monoclinic ZrO2, La dopant on a Zr site neighboring a F dopant on an O site, charge +1, spin 1/2, on the O site with 3 Zr at a mean 2.09 Å, about C1 symmetry, nucleus: Zr with 7 O at 2.03 to 2.47 Å, 2.06 Å from the atom with the most spin
functional: PBEsol on HSE06 geometries
remark: a lower, rearranged state exists; the isotropic part lacks core polarization
Zr-91 spin-dipolar hyperfine constant A_dip (A∥ = A_iso + 2A_dip): 0.62 MHz